Simulation summary

r2SCAN with HSE06 band edges run on rhombohedral Zn4Se3S (space group No. 160), F at the Se position (F_Se), site 3a at 0 0 0.81, in the growth that favours it most finished: defect formation energy with EF halfway between the VBM and CBM = 1.10 eV
r²SCAN run on cubic Fe13Ge3 (space group No. 221), (110) facet, outermost layer Fe6Ge2, subsurface Fe7Ge finished: E_vac − EF = 4.59 eV
r²SCAN run on tetragonal AlTiN2 (space group No. 123), neutral Al vacancy (V_Al), Al-rich finished: defect formation energy = -0.83 eV
r2SCAN+rVV10 run on C12H24Br2FeN24O6 (space group P-1), (101) surface, ending in N (out of 4 N) over H (out of HN2), C, N (out of HNBr) and H, from the bulk band edges finished: ionization potential = 4.81 eV
HSE06 run on rutile titanium dioxide (space group No. 136), F-F pair (F_O–F_O) (remark: sensitive to the host's soft mode; shallow levels aren't counted) finished: most positive stable charge state = 2 e, min. stable charge state = 0 e
r²SCAN run on tetragonal zinc tetracyanoplatinate (ZnPt(CN)4) (space group No. 132), (100) facet, outermost layer half a layer of Zn, subsurface 2 N, from the bulk band edges finished: ionization potential = 7.91 eV
r²SCAN run on orthorhombic La3NbO7 (space group No. 62), (100) facet, outermost layer half a layer of O, subsurface LaNb, half a layer of O, La4O6 and 4 O finished: change in distance of the outermost O atoms from the slab midplane on relaxation = -0.12 Å
r²SCAN run on α-alumina, Zr-C pair (Zr_Al–C_O) (remark: C_O–Zr_Al(+7) has rearranged away from the named sites; C_O–Zr_Al(+7) may not be converged; the host may rearrange around C_O–Zr_Al(+7)) finished: metastable (+7/+6) transition level above the valence band = 0.01 eV
HSE06 run on In0.883Al0.117N (space group P63mc), random alloy finished: theoretical energy band gap = 1.07 eV
r²SCAN run on hexagonal lanthanum oxide, N-N pair (N_O–N_O) (remark: the host may rearrange around N_O(+2); a level of N_O–N_O may be missing) finished: binding energy Eb for (N_O–N_O)[+2] from N_O[0] + N_O[+2] (> 0 is attractive) = 3.41 eV
r2SCAN with HSE06 band edges run on cubic Y3ScO6 (space group No. 206), O self-interstitial (O_i) finished: (0/-2) transition level above the valence band = 1.86 eV, (0/-2) transition level below the conduction band = 3.51 eV
HSE06 run on orthorhombic Y3O4Br (space group No. 63), N at the O position (N_O), site 8f at 0 0.27 0.09 finished: (+3/+2) triple donor level above the valence band = 0.84 eV, (+3/+2) triple donor level below the conduction band = 4.93 eV, (0/-1) acceptor level above the valence band = 2.30 eV, (0/-1) acceptor level below the conduction band = 3.48 eV
r2SCAN with HSE06 band edges run on HfS2 (space group Fd-3m), Fe on Hf's site, in the growth that favours it most (remark: further charges may be stable) finished: defect formation energy of the +4 charge state for EF at the valence band edge = 1.77 eV, defect formation energy of the +3 charge state for EF at the valence band edge = 0.93 eV, defect formation energy of the +1 charge state for EF at the valence band edge = 1.14 eV, defect formation energy of the 0 charge state for EF at the valence band edge = 1.58 eV, defect formation energy of the -1 charge state for EF at the valence band edge = 2.14 eV, defect formation energy of the -2 charge state for EF at the valence band edge = 3.39 eV
r2SCAN+rVV10 with HSE06 band edges run on tetragonal MgHgSn2P4 (space group No. 82), La at the Hg position (La_Hg) finished: (+1/0) donor level above the valence band = 1.34 eV, (+1/0) donor level below the conduction band = 0.01 eV
HSE06 run on cubic AgIn5S8, Sn at the In position (Sn_In), site 16e at 0.63 0.63 0.63 finished: (+1/0) donor level above the valence band = 0.94 eV, (+1/0) donor level below the conduction band = 0.01 eV
HSE06 run on zincblende gallium arsenide, S-In pair (S_As–In_Ga) finished: binding energy Eb for Fermi level at the valence band maximum (> 0 is attractive) = 0.14 eV, binding energy Eb for Fermi level in the middle of the gap (> 0 is attractive) = 0.14 eV, binding energy Eb for Fermi level at the conduction band minimum (> 0 is attractive) = 0.14 eV, binding energy Eb for neutral pair from neutral constituents (> 0 is attractive) = 0.14 eV
r2SCAN+U run on Sr2Mn2SnO8 (space group C2/m), (31-1) surface, ending in 2 O over Mn finished: μ_loc (topmost Mn atoms) = 2.50 μB
r2SCAN+U run on HoFeO3 (space group Pnma), (001) surface, ending in 2 O over O finished: change in distance of the outermost O atoms from the slab midplane on relaxation = -0.20 Å
DD-RSH-CAM run on orthorhombic ZrSnS3 (space group No. 62), H in an interstitial position (H_i) finished: (+1/-1) transition level above the valence band = 1.39 eV, (+1/-1) transition level below the conduction band = 0.25 eV
HSE06 on a learned potential's paths run on n = 2 Ruddlesden–Popper Sr3Ti2O7, Sr_i migration, ion charge: 2, path: the easiest finished: E_mig = 1.19 eV
r2SCAN with HSE06 band edges run on hexagonal BaSi4O9 (space group No. 188), Ba self-interstitial (Ba_i) (remark: further charges may be stable) finished: (+2/+1) double donor level above the valence band = 5.45 eV, (+2/+1) double donor level below the conduction band = 0.74 eV
r2SCAN+rVV10 with HSE06 band edges run on tetragonal silver gallium telluride (AgGaTe2) (space group No. 122), Ga-on-Te antisite (Ga_Te) (remark: further charges may be stable) finished: (0/-1) acceptor level above the valence band = 0.49 eV, (0/-1) acceptor level below the conduction band = 0.75 eV
r²SCAN run on Hf2NbSi2 (space group P4/mbm), (201) surface, ending in Si over Hf finished: surface formation energy = 2.26 J/m2
r²SCAN run on orthorhombic CeNiGa2 (space group No. 65), (131) facet, outermost layer Ni, subsurface Ga finished: average surface stress (fxx + fyy)/2 (positive in tension) = 0.1 N/m